Compound	Case	Theory	Remark	Reaction energy (each species adsorbed separately) [eV]
reaction H2* → 2 H* on Ru(0001) precovered with 2.0 tmm per nm²	1.02 nm² cell, tmm: trimethylenemethane	optB88-vdW//rev-vdW-DF2	not checked against measurements	-0.77
the reaction AlH3Cl* + MoOCl2* → MoHOCl2* + AlH2Cl* on Mo(110)	-	rev-vdW-DF2	this method puts whole depositions too far uphill; a bond is so stretched that an adsorbate may be little more than its pieces; a pose with a barely broken bond is lower	-0.40